Simulation summary

Task: estimate the r2SCAN meta-GGA result for an H atom (neighbours Zn at 1.67 Å (which has 4 O), Zn at 1.68 Å (3 O); nearest O at 2.90 and 2.95 Å) at an O vacancy holding one H (charge +1; as H on metal; the missing O was bonded to 1 Ga and 2 Zn; nearest metals Zn at 1.7 Å, Zn at 2.0 Å, Ga at 2.9 Å, Ga at 3.0 Å and Ga at 3.4 Å) in a-GaZnO (Ga:Zn = 1:1) (remark: such values missed their lab check, which had only other elements; a learned potential made the glass).
Answer: ²H QCC (C_Q) 0.064 MHz and electric field gradient asymmetry parameter 0.38

Q: What does r2SCAN+rVV10//rev-vdW-DF2 give for MoO2I2 adsorbed on the Mo(110) surface precovered with 7.1 × 10^14 CH3/cm² (1.12 nm² cell) (remark: the same calculation in rev-vdW-DF2 missed its lab check on clean surfaces; it may split as it lands)?
A: The change in E_ads with respect to the pristine surface (positive = less strongly bound) is 3.04 eV.

Task: estimate the HSE06 on r2SCAN+rVV10 geometries result for rock salt-type AlN:Ca,Sn (4.17% Ca, 4.17% Sn, relative to all cations) (stress-free, one quasi-random Al44Ca2Sn2N48 cell) (remark: this method missed its lab check).
Answer: calculated bandgap (counting any defect levels) 4.74 eV

Task: estimate the HSE06 ΔSCF on r2SCAN geometries result for lanthanum substituting for aluminum adjacent to gallium substituting for aluminum in α-Al2O3 [R-3c, #167] (charge -2, atom: Ga with 6 O at 2.06 to 2.51 Å, part of the defect) (remark: such values missed their lab check, which had only other elements).
Answer: Ga 2p binding energy minus that of gallium substituting for aluminum in charge state 0 -2.99 eV